Computed values

compound & symmetry & case & functional & remark & energy of substitution [eV] \\
\hline
BaSrAgSb & F-43m & Ge substituting for Sb, 1 in 8 & r2SCAN+SOC & doubtful & 1.51 \\